Simulation summary

| compound | symmetry | system | theory | result |
|---|---|---|---|---|
| Rb2AgSbCl6 | Fm-3m | - | LDA (VWN) | hole mass (harmonic mean over directions) 0.377 m_e |
| orthorhombic tantalum niobium tungsten sulfide (TaNbW2S8) | #65 | +4.5% shear strain between [001] and [100] | LDA | mean distance to the nearest neighbour 2.358 Å; shortest distance from W to its first shell of neighbours 2.292 Å; longest distance from W to its first shell of neighbours 2.439 Å |
| orthorhombic niobium molybdenum tin sulfide (NbMoSn2S8) | #25 | +0.75% biaxial strain in the (010) plane | PBE+D3(BJ) | volume 20.6 Å³/atom |
| orthorhombic nickel chromium oxide (Ni2CrO5) | #63 | - | PBE+U | volume 10.9 Å³/atom |